Simulation summary

HISS gives tetragonal ZrCd (001) in #129 (8.9 Å film) a work function φ of 3.88 eV. HSE12s gives the (100) surface of TiNi2Cu in Pmmn (6.3 Å film) a density of states within about 0.2 eV of the Fermi energy of 0.298 states/eV per atom. rVV10 gives a W_Ta center in rhombohedral Ta2CSb2 in #166 (1 in 14) an energy of substitution of 1.11 eV. HSE06 gives the (100) surface of IrAlO4 in Cmmm (9.3 Å film) (remark: doubtful: it includes the strain energy of another functional's geometry) a surface energy of 2.44 J m⁻².